Computed values

ωB97M-V//ωB97X-D3(BJ) predicts that the gas-phase dissociation Pt(C2Me2)(CO)2 → Pt(C2Me2)(CO) + CO (C2Me2: 2-butyne) (remark: not checked against measurements) has a 0 K bond dissociation energy of 1.30 eV.

DFT-r2SCAN predicts that the nearest metal to an H on metal at interstitial H (charge -1) in amorphous In-Ga mixed oxide with a molar In-to-Ga ratio of 3:1 (remark: such values missed their lab check, which had only other elements; a learned potential made the glass; some sites may ionize in a larger cell; some sites aren't minima in HSE06; some sites include a lasting rearrangement of the glass; most sites probably have a lower form) has an average absolute ¹¹⁵In quadrupole coupling constant C_Q over 26 sites occupied by In of 241 MHz, a min abs(C_Q) for ¹¹⁵In over 26 sites where that atom is In of 86 MHz, a max abs(C_Q) for ¹¹⁵In over 26 sites where that atom is In of 534 MHz, a 1σ dispersion in the magnitude of C_Q (e²qQ/h) for ¹¹⁵In over 26 indium sites of 93 MHz, a size of the quadrupole coupling C_Q of ¹¹⁵In, mean over the 10 sites where it's bonded to 4 O and 1 H of 300 MHz and a size of the quadrupole coupling C_Q of ¹¹⁵In, mean over the 14 sites where it's bonded to 5 O and 1 H of 202 MHz.

DFT-r2SCAN predicts that P42/nmc tetragonal HfO$_2$, Gd on 12.5% of cation sites, compensating O vacancies on 3.12% of O sites (Hf$_{28}$Gd$_4$O$_{62}$ SQS supercell, one configuration, matched to the polar phase's (001) plane at -2% biaxial strain, own lowest-energy orientation) (remark: the same calculation in r2SCAN+rVV10 missed its lab check; the tetragonal cell is distorted, and is tetragonal only on average) has an energy difference from the polar Pca2_1 film, E − E$_{film}$(Pca2_1) of -12.3 meV per formula unit.

HISS gives Pt replacing Zr in monoclinic ZrO$_2$ (space group P2$_1$/c) (total magnetization (μB): 1 for q = -3, 0 for q = -4, metastable minimum for q = -4) (remark: one charge is never the lowest (negative U); it has rearranged away from the named sites; this method missed its lab check) a (4-/3-) transition level above the valence band of 5.39 eV and a (4-/3-) transition level below the conduction band of 0.75 eV.

r²SCAN+rVV10//rev-vdW-DF2 gives solid W(C9H14Si)2 (C9H14Si has SMILES C[Si](C)(C)c1ccccc1) (P212121 molecular solid, Z(prim) = 4, packing assumed isostructural with the Cr analogue (hypothetical)) (remark: the same calculation in rev-vdW-DF2 missed its lab check on differences between like compounds) a static-lattice sublimation energy of 132.1 kJ/mol and a ΔH$_{sub}$(298 K) estimated as ΔE$_{static}$ − 2RT of 127.1 kJ/mol.

DFT-r2SCAN gives vacancy-mediated Ca diffusion in NiAl (space group Pm-3m) (at an Al lattice site with a paired Al vacancy, rich limits bounded by the pure elements or by spontaneously forming vacancies, no competing compounds included) (remark: this method missed its lab check; diffusion in real samples may be far faster) an E$_a$ for diffusion, equilibrium c$_v$, Ni-rich of 2.70 eV and an E$_a$ for diffusion, equilibrium c$_v$, Al-rich of 3.75 eV.

DFT-PBEsol predicts that the band of the antisymmetric Si-C stretch of CH3 bonded to Si (mixed with the rock of CH3 bonded to Si; 2 modes per cell) at the reacting site after the step O-H* + SiMe3(NMe2) → O-SiMe3* + HNMe2 on OH-terminated monoclinic HfO$_2$(001) (7.6 bridging OH nm⁻²) (lateral cell size 1.1 nm²) (remark: the product may have lower forms) has a mean bond distance of the stretching bonds of 1.872 Å.

PBEsol on HSE06 geometries predicts that a pair made of S replacing N and Zr replacing Al in 2H-AlN (charge +1, spin 1/2, about Cs symmetry, nucleus: Zr with 4 N at 2.04 to 2.42 Å and 1 S at 2.44 Å, part of the defect and with the most spin) (remark: hardly checked against measurements for such a metal; the orbital term is left out, and may be large; the isotropic part lacks core polarization) has a b(⁹¹Zr) (axial hf coupling, A∥ = a + 2b) of 16.4 MHz.

r²SCAN molecular dynamics gives a recoil event initiated on the nitrogen sublattice of BN (hexagonal BN structure, bonded to 3 B, 192-atom cell at 0 K, at r2SCAN+rVV10's lattice, kicked about 3° off [-1010], 3° from pointing at a bonded neighbour, on a line that passes 0.1 Å from the B atom 1.4 Å ahead, one trajectory after a recoil of 88.7 eV) a potential energy increase ΔU with respect to the ideal lattice after 25.74 fs of 51.74 eV, a potential energy increase ΔU with respect to the ideal lattice after 38.83 fs of 59.58 eV, a potential energy increase ΔU with respect to the ideal lattice after 58.23 fs of 53.04 eV, a potential energy increase ΔU with respect to the ideal lattice after 86.62 fs of 42.24 eV, a potential energy increase ΔU with respect to the ideal lattice after 129.82 fs of 37.45 eV and a potential energy increase ΔU with respect to the ideal lattice after 194.93 fs of 28.86 eV.

HSE06-D3(BJ)//r²SCAN+rVV10 with a CCSD(T) cluster correction predicts that the reaction O-H* + AsCl3 → O-AsCl2* + HCl (first ligand exchange) on α-cristobalite SiO$_2$(101) with a single-silanol density of 4.9 nm⁻² (periodic cell with a 1.63 nm² cross section) (remark: r2SCAN+rVV10 missed its lab check on barriers) has a barrier height ΔE‡ referenced to the adsorbed reactant state of 1.09 eV, a TS energy relative to isolated reactants of 0.47 eV, a reverse barrier height measured from the adsorbed product state of 0.79 eV and an overall kinetic barrier (largest E$_{later}$ − E$_{earlier}$ over all pairs of states, counting desorption) of 1.09 eV.

HSE06 on r²SCAN geometries predicts that an O atom (bonded to 2 In and 1 Ga at 1.81 to 2.20 Å) in amorphous In-Ga oxide (In:Ga = 1:2) (defect-free, quenched sample 6) (remark: such values missed their lab check; a learned potential made the glass) has a ¹⁷O quadrupolar coupling constant C_Q of 5.82 MHz.

a mean-field microkinetic model on RPBE//rev-vdW-DF2 (worse than guessing on published processes) predicts that thermal ALD of Ru on Ru(10-11) using Ru(dmpd)2 followed by O$_3$ and then H$_2$ (doses: 10 Pa for 2 s then 100 Pa for 10 s then 100 Pa for 10 s, with 5 s purges, dmpd: 2,4-dimethylpentadienyl) (remark: this model missed its lab check; the model has no sink for the precursor's carbon, so any that stays limits growth; saturation is unsure, as dense layers rebuild the surface; etching; that may be false, as this functional puts deposition too far uphill; etching may be this functional's error) has a net GPC (Ru, 400 °C) of -0.47 atoms/nm².

DFT-HSE06 gives Ca replacing Ga in wurtzite GaN (space group P6$_3$mc) (charge +1, spin 1, about Cs symmetry, nucleus: Ca with 4 N at 2.19 to 2.26 Å, part of the defect, 2.26 Å from the atom with the most spin) (remark: the isotropic part lacks core polarization) a ⁴³Ca principal hyperfine constant A$_1$ (smallest in magnitude) of -10.0 MHz, a ⁴³Ca hyperfine tensor eigenvalue of intermediate absolute value of -16.5 MHz and a largest-magnitude principal value of the ⁴³Ca hyperfine tensor of -21.6 MHz.

DFT-r2SCAN predicts that a Ga atom (bonded to 4 O; 3.68 Å from the defect) at an O vacancy (charge 0; the missing O was bonded to 2 Ga and 1 Zn; nearest metals Ga at 1.0 Å, Ga at 2.0 Å, Zn at 2.4 Å, Zn at 3.1 Å and Zn at 3.6 Å) in amorphous In-Ga-Zn oxide (In:Ga:Zn = 1:3:6) (remark: such values missed their lab check; a learned potential made the glass) has a gallium-71 quadrupolar coupling C_Q of -11.7 MHz and an EFG asymmetry parameter η of 0.34.

optB88-vdW//rev-vdW-DF2 gives MoO2(acac)2 adsorbed on Mo(110) precovered with 5.7 CH3 per nm² (1.75 nm² cell, acac: acetylacetonate) (remark: the same calculation in rev-vdW-DF2 missed its lab check on clean surfaces) an adsorbate binding energy (negative = attractive) of -4.15 eV.

transition-state theory on rev-vdW-DF2//r²SCAN+rVV10 gives the reaction O-AlEt2* + O3 → O-AlEt(CH2CH2-OOOH)* (oxidant's insertion; following O-H* + AlEt3 → O-AlEt2* + C2H6; the grafted Al is bonded to one O and one OH of the surface) on hydroxylated α-Al$_2$O$_3$(0001) surface (15.3 bridging OH nm⁻²) (1.37 nm² slab cell) (remark: not checked against measurements; a barrierless path may exist; a lower path may exist; its electronic state is in doubt; one determinant describes ozone poorly) a log k (base 10, s⁻¹) referenced to the adsorbed state, T = 100 °C of 10.0, a log k (base 10, s⁻¹) referenced to the adsorbed state, T = 200 °C of 10.3, a log k (base 10, s⁻¹) referenced to the adsorbed state, T = 300 °C of 10.6 and a log k (base 10, s⁻¹) referenced to the adsorbed state, T = 400 °C of 10.8.

RPBE gives diffusion of the pair of substitutional Cl and a vacancy on Cu sites along the Σ5 (310)[001] symmetric tilt grain boundary in θ-CuAl2 (remark: not checked against measurements; the defect's lowest form includes an antisite, and might come apart) a ΔE$_{seg}$ (reference: same defect in bulk CuAl$_2$, negative = segregation favored) of -0.80 eV.

r²SCAN on PBEsol geometries predicts that random vacancies on the Si sublattice of LaSi$_2$ (space group I4$_1$/amd) (6.2 defects per 100 lattice sites, i.e. 9% of the Si sublattice) (remark: from only one cell) has a g(E$_F$), electronic density of states per atom at the Fermi level of 0.42 states/(eV atom).

r²SCAN on r²SCAN+rVV10 geometries gives the adsorbed product of the step InMe3 → InMe2* + Me* on clean (110)-oriented InP surface (coverage = 0.68/nm2) (remark: the product may have lower forms) a ΔE$_{vac}$ (adsorbate-covered minus adsorbate-free surface) of -0.35 eV.

CCSD(T) with a fixed core hole on r²SCAN+rVV10 geometries gives an N atom (bonded to 2 C) of gaseous 1,2,4-triazole (molecule in vacuo) a ΔBE(N 1s) vs. gas-phase NH$_3$ (reference N bonded to 3 H) of -0.48 eV.

r²SCAN+rVV10 predicts that a free-standing Hf$_{0.5}$Zr$_{0.5}$O$_2$ slab (parent phase: polar orthorhombic Pca21, orientation: (001), cation layers: 6) (polar axis c, Hf and Zr in alternate planes, 1×2 cell, with 2 × (OH⁻ added on the positive face and H⁺ added on the negative face), doped with 1 La for Hf and 1 F for O per 53 Å² cell, dopants in the middle layers) (remark: not checked against measurements; includes a lasting rearrangement of the host) has a closest La···F contact distance of 2.56 Å and an average bond vector change in regions remote from the dopants of 0.11 Å.

DFT-r2SCAN gives Pt migration by the interstitial mechanism in WN (space group Pm-3m) (remark: not checked against measurements) a migration barrier in all three dimensions of 3.89 eV, a transition-state solution energy of Pt, highest saddle, vs. elemental bulk Pt of 7.96 eV, a ΔE (true interstitial − most stable form, on a host atom's site) of 0.36 eV and a migration barrier for purely interstitial diffusion, without occupying a host lattice site of 3.54 eV.

LDA + Kubo-Greenwood on PBEsol geometries gives a random distribution of Cr on the Ti sublattice of TiSi$_2$ (space group Fddd) (9% of Ti sites, equivalent to 2.9 per 100 total lattice sites, no thermal vibrations, isotropic average) (remark: the extrapolation to zero broadening is over 20% unsure) an electrical resistivity in the T → 0 limit of 28.5 uOhm cm and a ρ$_{res}$/c (c = defect concentration) of 10 μΩ cm per % of sites.

DFT-r2SCAN gives an In atom (bonded to 5 O; to 6 O without the defect; 2.60 Å from the defect) at an O vacancy with one H 3.4 Å away (charge -1; as H on metal; the missing O was bonded to 3 In and 1 Zn; the metals nearest to the vacant site are Ga at 1.6 Å, In at 1.7 Å, In at 2.4 Å, Zn at 3.0 Å and In at 3.6 Å) in amorphous In-Ga-Zn-O (In:Ga:Zn = 2:1:1) (remark: not checked against measurements; a learned potential made the glass; metals trap two of the electrons, and in HSE06 such forms are almost never as stable as charge +1; without the cell's charged background, about 0.2 eV higher per unit of positive charge; with the core hole its sign may differ) an initial-state In 1s core-level binding energy shift relative to the In average in the defect-free film of -0.04 eV and an initial-state chemical shift of the In 1s XPS binding energy from the same atom's defect-free value of -0.19 eV.

DFT-HSE06 gives Cd replacing Si in 4H-SiC (space group P6$_3$mc) (4H polytype, charge 0, spin 1, on the hexagonal site of Si, about Cs symmetry, nucleus: C with 4 Si at 1.88 to 1.89 Å, 2.89 Å from the atom with the most spin, mean of 2 alike) an isotropic ¹³C hyperfine coupling constant of 5.50 MHz, a dipolar part of the ¹³C hyperfine interaction, (A∥ − A$_{iso}$)/2 of 4.17 MHz, a Voronoi atomic spin population ρ of 0.071 electrons, a spin-up minus spin-down s occupation in the atom's PAW sphere of 0.003 electrons and a p-projected spin magnetization within the atom's PAW sphere of 0.044 electrons.

r²SCAN + T-matrix and Boltzmann transport predicts that interstitial Pd in diamond cubic Si (space group Fd-3m) (neutral) (remark: this method missed its lab check; rough, as an atom is too loosely held to be harmonic) has a lattice thermal conductivity κ$_L$ (300 K, 1e17 defects/cm³) of 163 W/(m K), a 300 K lattice thermal conductivity at a defect density of 1E18 cm-3 of 156 W/(m K), a phononic thermal conductivity at 300 K with 1 × 10¹⁹ defects per cubic centimetre of 128 W/(m K), a lattice contribution to the thermal conductivity at 300 K with 1 × 10²⁰ defects per cm³ of 61.6 W/(m K) and a lattice thermal conductivity (LTC) with 1 × 10^21 defects/cm^3 at T = 300 K of 15.6 W/(m K).

TASK predicts that near-interfacial V_O defect with one Se atom added, a-SiO$_2$ on a-InGaZnO$_4$ (in the amorphous InGaZnO$_4$, 1.3 Å away from interface 1) (remark: one site in one model; a metastable level in HSE06; the glass itself may hold the carrier; includes a wider rearrangement of the stack; the same calculation in HSE06 missed its lab check) has a +3/+2 trap level above the valence band edge of amorphous InGaZnO$_4$ of 0.23 eV, a +2/+1 trap level above the valence band edge of amorphous InGaZnO$_4$ of 1.49 eV and a +1/0 trap level above the valence band edge of amorphous InGaZnO$_4$ of 0.57 eV.

DFT-r2SCAN predicts that an O atom (bonded to 1 In and 2 Ga; 2.58 Å from the defect) at interstitial H (charge -1; as H on metal; nearest metals Ga at 1.7 Å, Zn at 1.7 Å, Ga at 2.4 Å, In at 2.9 Å and In at 2.9 Å) in amorphous In-Ga-Zn-O (In:Ga:Zn = 3:2:1) (remark: not checked against measurements; a learned potential made the glass; usually not the lowest form at this charge; without the cell's charged background, about 0.2 eV higher per unit of positive charge; with the core hole its sign may differ) has an initial-state O 1s core-level binding energy shift relative to the O average in the defect-free film of -0.18 eV and an initial-state chemical shift of the O 1s XPS binding energy from the same atom's defect-free value of -0.16 eV.

PBEsol ΔSCF on r²SCAN geometries gives a pair made of N replacing O and Ti replacing Hf in ordered Hf$_{0.5}$Zr$_{0.5}$O$_2$ (space group Pc) (polar orthorhombic phase, Hf and Zr in alternate (001) planes, charge +3, on the O site with 2 Hf at 2.04 to 2.13 Å and 1 Zr at 2.17 Å, atom: O with 1 N at 1.45 Å, 1 Ti at 1.99 Å, 1 Zr at 2.42 Å and 1 Hf at 2.77 Å, 1.5 Å from the defect) (remark: such values missed their lab check) an O 1s core-level shift relative to the same site in the perfect crystal of 2.75 eV and an O 1s BE shift referenced to the mean over O sites in the pristine host of 2.52 eV.

r²SCAN+rVV10 gives the ligand transfer F* + AlCl(CH3)2 → Cl* + AlF(CH3)2, which hands Cl to the added Zr atom (originally bonded to 6 F; already with 1 Cl in place of as many F) on β-ZrF$_4$(100) decorated with a single ZrF$_4$ unit (lateral cell area of 1.54 nm²) (remark: this method missed its lab check on barriers; a lower path may exist) an intrinsic barrier from the adsorbed state of 0.95 eV, a transition state energy with respect to the separated reactants of -0.67 eV and an activation energy of the reverse reaction, measured from the adsorbed products of 0.74 eV.

rev-vdW-DF2 predicts that Ir in place of one Rh atom 0.7 Å below the stepped Rh(211) surface (remark: this method missed its lab check on pure metals) has an E$_f$(Ir_Rh) with respect to solid Ir and Rh of 0.02 eV and a seg. energy (ref. like site at depth 4.5 Å, negative favors this site) of 0.10 eV.

HSE06 (relaxed in HSE06) + transition-state theory with r²SCAN prefactors predicts that interstitial H in amorphous In-Si-Zn oxide (In:Si:Zn = 3:1:2) (mean over samples) (remark: a learned potential made the glass; the activation energy is too high, to judge by measurements on In-Ga-Zn oxides) has an Arrhenius activation energy of the defect diffusivity (q = +1, 100–400 °C) of 1.18 eV.